First-principles data

According to r²SCAN, hexagonal CaNi₆Ga₄ (P6̄m2, hexagonal) has a 400–700 nm absorption cross section per volume of a sphere in water in the small-particle limit of 21 μm²/μm³ and a 700–1350 nm absorption cross section per volume of a sphere in water in the small-particle limit of 4.7 μm²/μm³.
At the r²SCAN level, monoclinic La₂Zn₃In₂ (C2/m, monoclinic) shows a 400–700 nm absorption cross section per volume of a sphere in water in the small-particle limit of 16 μm²/μm³ and a 700–1350 nm absorption cross section per volume of a sphere in water in the small-particle limit of 5.2 μm²/μm³.